According to r2SCAN, BaHgSn [No. 194] has a magnetic moment of 0.00 μB per atom. According to r²SCAN with independent particles and HSE06's gap, at 633 nm, MgZnAl2Sb2Te2 [P21] (gap: HSE06, wavelength: 633, thickness: 500) has a refractive index at 633 nm, if that lies below the direct gap of 3.14 and a birefringence at 633 nm, if that lies below the direct gap of 0.029. At the r2SCAN level, Mn5Pt7 [Pmmm] shows a formation energy of -0.62 eV per atom. At the r²SCAN+rVV10 level, a (001) slab of Bi₂O₂ICl [No. 51] shows a surface energy of 0.11 J/m².